DFT results

1. 2×1-reconstructed (100) face of silicon with one hydrogen atom chemisorbed on every dimer atom, cell's unreacted Si-H bonds (6, held in place) around the step Si-H* + SiMe3Cl → Si-SiMe3* + HCl, A_cell = 1.2 nm²: PBEsol Born charges (remark: not checked against measurements; rough, from few k-points) total stretching-mode intensity I_IR before the reaction step (surface-normal field) 81 km/mol
2. hydroxyl-covered (0001) face of alpha-Al2O3 with 15.3 bridged OH groups/nm², cell's unreacted O-H bonds (17, held in place) around the step O-H* + SiCl4 → O-SiCl3* + HCl, A_cell = 1.4 nm²: PBEsol Born charges (remark: not checked against measurements; the product may have lower forms; rough, from few k-points) summed IR stretch intensity (after the step, E ⊥ surface) 90 km/mol